First-principles data

pristine (001) facet of C54-type TiSi₂, surface Si atom (bonded to 2 Si and 3 Ti, and to S of the adsorbate; 0.1 Å below the adsorbate-free surface's top heavy atom) beside reacted SF4 (split into S (on Si and Ti), 3 × F (on Ti) and F (on Si and Ti)), 0.64 nm⁻² coverage; r²SCAN ΔSCF on r²SCAN+rVV10 geometries (remark: its lab check passed, but had no case like this; the thin slab distorts; the surface is metastable, as it has a lower form; other products may be lower); binding energy of the Si 2p3/2 photoemission line (zero at the Fermi level, calibrated using one measured line): 99.65 eV; EB(Si 2p3/2) − EB(substrate Si 2p3/2): 0.68 eV; initial-state component of the Si 2p3/2 binding energy shift with respect to the substrate line: 0.70 eV; Si 2p3/2 final-state shift vs. the substrate line: -0.02 eV
pristine TiN (100) facet, Si atom (bonded to 3 H, and to 2 Ti of the surface) of intact adsorbed SiH3, 0.86 nm⁻² coverage; r²SCAN ΔSCF on r²SCAN+rVV10 geometries (remark: its lab check passed, but had no case like this); binding energy of the Si 2p3/2 photoemission line (zero at the Fermi level, calibrated using one measured line): 99.81 eV
CoSi₂(111) (bare, Si-Co-Si termination), surface Si atom (bonded to 3 Co and 3 Si, and to Cl of the adsorbate; 0.1 Å below the adsorbate-free surface's top heavy atom) beside reacted GaCl3 (split into Cl2Ga (on Co and Si) and Cl (on Co and Si)), 0.91 nm⁻² coverage; RPBE ΔSCF on r²SCAN+rVV10 geometries (remark: its lab check passed, but had no case like this; other products may be lower); binding energy of the Si 2p3/2 photoemission line (zero at the Fermi level, calibrated using one measured line): 99.56 eV; EB(Si 2p3/2) − EB(substrate Si 2p3/2): 0.06 eV
α-quartz SiO2(0001) with 9.7 geminal silanols per nm², Si atom (bonded to 2 H, and to O of the surface) of intact adsorbed SiH2, coverage 0.70 per nm²; PBEsol ΔSCF on r²SCAN+rVV10 geometries (remark: its lab check passed, but had no case like this); Si 2p3/2 BE (vs. E_vac of the adsorbate-free surface, one-point calibration to experiment): 105.75 eV; EB(Si 2p3/2) − EB(substrate Si 2p3/2): -2.69 eV
bare Si0.5Ge0.5(100), with buckled dimers (p(2×2)), surface Si atom (bonded to 3 Ge, and to N of the adsorbate; 0.3 Å below the adsorbate-free surface's top heavy atom) beside intact adsorbed SiMe3(NHSiMe3), coverage 0.82 per nm²; HSE06 ΔSCF on r²SCAN+rVV10 geometries (remark: its lab check passed, but had no case like this; one random arrangement of the alloy); Si 2p3/2 BE (vs. E_vac of the adsorbate-free surface, one-point calibration to experiment): 105.06 eV; EB(Si 2p3/2) − EB(substrate Si 2p3/2): 0.83 eV
Si(100)-(2×1) slab with one OH at the same end of every dimer in a row and one H at the opposite end, Si atom (in SiH2; bonded to 2 H, and to O and Si of the surface) of reacted SiH2 (turned into H3OSi (with OH from the slab, on Si)), 0.85 nm⁻² coverage; PBEsol ΔSCF on r²SCAN+rVV10 geometries (remark: its lab check passed, but had no case like this; the surface is metastable, as it has a lower form; other products may be lower); Si 2p3/2 BE (vs. E_vac of the adsorbate-free surface, one-point calibration to experiment): 104.97 eV; EB(Si 2p3/2) − EB(substrate Si 2p3/2): 1.26 eV
unfunctionalized (101̄0) face of ZnO in the wurtzite structure, Si atom (in SiH3; bonded to 3 H, and to O of the surface) of reacted SiH4 (split into SiH3 (on O) and H (on Zn)), 0.75 nm⁻² coverage; HSE06 ΔSCF on r²SCAN+rVV10 geometries (remark: its lab check passed, but had no case like this; other products may be lower); Si 2p3/2 BE (vs. E_vac of the adsorbate-free surface, one-point calibration to experiment): 106.79 eV
clean rutile-TiO₂(110) slab, Si atom (in SiH3; bonded to 3 H, and to O of the surface) of the adsorbed product of the step SiH3(NiPr2) → SiH3* + NiPr2*, 0.87 nm⁻² coverage; r²SCAN ΔSCF on r²SCAN+rVV10 geometries (remark: its lab check passed, but had no case like this; the product may have lower forms); Si 2p3/2 BE (vs. E_vac of the adsorbate-free surface, one-point calibration to experiment): 107.10 eV
clean (101̄0) surface of β-Si₃N₄, surface Si atom (bonded to 3 N, and to O of the adsorbate; 0.2 Å above the adsorbate-free surface's top heavy atom) beside intact adsorbed H2O, 0.76 nm⁻² coverage; r²SCAN ΔSCF on r²SCAN+rVV10 geometries (remark: its lab check passed, but had no case like this); Si 2p3/2 BE (vs. E_vac of the adsorbate-free surface, one-point calibration to experiment): 108.57 eV; EB(Si 2p3/2) − EB(substrate Si 2p3/2): 1.18 eV; initial-state component of the Si 2p3/2 binding energy shift with respect to the substrate line: 0.93 eV; Si 2p3/2 final-state shift vs. the substrate line: 0.25 eV
adsorbate-free Ge(100) with buckled Ge-Ge dimers in a p(2×2) arrangement, Si atom (bonded to N and 3 C; one of 2 alike) of intact adsorbed SiMe3(NHSiMe3), 0.78 nm⁻² coverage; r²SCAN ΔSCF on r²SCAN+rVV10 geometries (remark: its lab check passed, but had no case like this); Si 2p3/2 BE (vs. E_vac of the adsorbate-free surface, one-point calibration to experiment): 106.12 eV
OH-terminated amorphous HfO₂ (6.7 OH nm⁻²), Si atom (in CH3Cl2Si; bonded to C and 2 Cl, and to O of the surface) of reacted SiMeCl3 (split into CH3Cl2Si (on O) and Cl (on Hf)), 0.84 nm⁻² coverage; PBEsol ΔSCF on r²SCAN+rVV10 geometries (remark: its lab check passed, but had no case like this; one small patch, and a learned potential made the glass; other products may be lower); Si 2p3/2 BE (vs. E_vac of the adsorbate-free surface, one-point calibration to experiment): 107.10 eV
bare 4H-SiC(11-20), surface Si atom (bonded to 3 C, and to O of the adsorbate; 0.1 Å below the adsorbate-free surface's top heavy atom; one of 3 alike) beside adsorbed atomic O, coverage 0.93 per nm²; PBEsol ΔSCF on r²SCAN+rVV10 geometries (remark: a bond of the surface opens); Si 2p3/2 BE (vs. E_vac of the adsorbate-free surface, one-point calibration to experiment): 106.10 eV; EB(Si 2p3/2) − EB(substrate Si 2p3/2): 0.53 eV